ZnGa2SnN4 [I-4] by r²SCAN (remark: without LO-TO splitting) -> highest-frequency Γ mode without LO–TO splitting 666 cm-1
Pt2Pd3 [I4/mmm], +1.5% biaxial strain in the (110) plane by GGA-PBEsol (remark: without LO-TO splitting) -> highest-frequency Γ mode without LO–TO splitting 206 cm-1
CsH2I [Pmmn] by PBEsol+D3(BJ) -> effective mass of electrons 0.72 m₀
HfYB4 [Pmmm] by MVS -> electronic DOS in a window of about ±0.2 eV centered on the Fermi energy 0.181 states/eV per atom
rock-salt cesium fluoride [Fm-3m], -0.8% strain applied along the [001] axis by PET-OMAD-S (machine-learned potential) -> E_strain 0.222 meV per atom, σ (uniaxial, tension positive) -0.344 GPa
WCrSi2C4 [P3m1] by SevenNet-0 (machine-learned potential) -> heat of formation 0.08 eV per atom
ordered Ba0.75Ca0.25AgSn [C2] by MS2 (remark: doubtful: it includes the strain energy of another functional's geometry) -> enthalpy of mixing ΔH_mix from the Imm2 end members BaAgSn and CaAgSn 12.20 meV per atom
Si5C [Imm2] by r²SCAN-L -> electronic DOS in a window of about ±0.4 eV centered on the Fermi energy 0.047 states/eV per atom
NbPd3 [Fmmm] by PBEsol+DMFT -> maximum long-time d-shell magnetic moment in the paramagnetic phase 0.173 Bohr magnetons, largest instantaneous d-shell magnetic moment 1.772 Bohr magnetons, effective mass enhancement 1.151
Ru7Ir [P-6m2] by PET-OMAD-S (machine-learned potential) -> elastic stiffness coefficient c44 171.7 GPa, Poisson's ratio (Voigt–Reuss–Hill average) 0.256, longitudinal sound speed in the polycrystalline material 6.516 km s⁻¹, transverse sound velocity v_t of the polycrystalline aggregate 3.729 km s⁻¹, Debye characteristic temperature from elastic data 519.4 K
Mg2CoSn [P6_3/mmc], -1% strain applied along the [11-20] axis by HSE06 -> calculated energy band gap 0.00 eV
Ti4C3Si [Pmm2] by MS-PBEl -> volume per atom 12.5 A^3/atom
YCuPdIn [F-43m] by r²SCAN -> volume per atom 18.7 A^3/atom
L12 TiIr3 [Pm-3m], at 5 GPa by GGA-PBEsol -> electronic DOS in a window of about ±0.2 eV centered on the Fermi energy 0.649 states/eV per atom, Fermi-surface average of v_F 5.018 10⁵ m/s
MgCdS2 [R3m] by GGA-PBEsol -> calculated energy band gap 1.83 eV
Hf2RhCu3 [P4mm] by MACE-MPA-0 (machine-learned potential) -> heat of formation -0.37 eV per atom
KLiCdSe2 [P3m1] by GGA-PBEsol -> effective mass of electrons 0.15 m₀
H2HgNCl [Pmma], -1% strain applied along the [010] axis by HSE06+D3 -> lowest optical-branch frequency at the BZ center (negative for an imaginary mode) 39.32 cm-1
AgCuZnSiTe4 [I-4] by HSE06 -> calculated energy band gap 1.00 eV
LaRh2Si2N [I4/mmm], +4.5% biaxial strain in (100), no Poisson relaxation by HSE06 -> electronic DOS in a window of about ±0.2 eV centered on the Fermi energy 0.293 states/eV per atom, E_strain 75.81 meV per atom, average in-plane normal stress (+ tensile, − compressive) 15.53 GPa
ordered SnS1.5Se0.5 [Ima2], under biaxial strain of -1% in the (001) plane by PET-MAD-S 1.6 (machine-learned potential) -> mean phonon thermal conductivity κ_ph at a temperature of 300 K 5.353 W m⁻¹ K⁻¹, mean phonon thermal conductivity κ_ph at 300 K, excluding phonon-isotope scattering 5.447 W m⁻¹ K⁻¹
CdNbPt2 [P4/mmm] by optB88-vdW (remark: without LO-TO splitting) -> highest-frequency Γ mode without LO–TO splitting 223 cm-1
NbAs [I41md], +2.4% biaxial strain in the (100) plane by PBEsol+DMFT -> maximum long-time d-shell magnetic moment in the paramagnetic phase 0.046 Bohr magnetons, largest instantaneous d-shell magnetic moment 1.737 Bohr magnetons, effective mass enhancement 1.101
Ga2BiSb [P-4m2] by HSE06 -> highest Γ-point phonon frequency of the simulation cell 210.6 cm-1, enthalpy of mixing ΔH_mix from the F-43m end members GaSb and GaBi 7.116 meV per atom
Ti6AuTe2 [P-62m] by GGA-PBEsol -> lowest optical-branch frequency at the BZ center (negative for an imaginary mode) 75.27 cm-1, phonon-limited in-plane resistivity ρ_ab at 300 K 241.7 μΩ-cm, ρ_ph(300 K) along c 25.01 μΩ-cm, electron-phonon coupling constant λ 0.278, mean free path of electrons at 300 K 3.934 nm
Sc2AlN3 [I4/mmm] by HSE06 -> volume per atom 10.5 A^3/atom
Cs2AuBr [Cmcm] by r²SCAN -> effective mass of electrons 0.74 m₀
Mg2Pb3 [R-3m], +3.6% shear strain between [0001] and [11-20] by EAM (force field) -> E_strain 1.287 meV per atom, shear stress τ 0.420 GPa
Ti2Ag [I4/mmm] by GGA-PBEsol -> resistivity ρ at 300 K 24.6 μΩ-cm
RbCa2O6I [R-3] by GGA-PBEsol -> volume per atom 15.6 A^3/atom
Fr2CsRbPt2H4 [Amm2] by HISS -> effective mass of electrons 0.44 m₀
B3AlP3Sb [Cm] by GGA-PBEsol -> calculated energy band gap 0.16 eV